Simulation summary

an isolated pair of neutral C and Pt atoms, lowest electronic state found, relative to the separate atoms by scalar-relativistic r²SCAN (remark: not checked against measurements; lacks spin-orbit coupling, which matters here) → two-body interaction energy at 1.4 Å separation -3.786 eV, two-body interaction energy at 1.5 Å separation -5.758 eV